Al₃As₂Sb (space group #156); PBEsol0; calculated smallest direct gap: 2.092 eV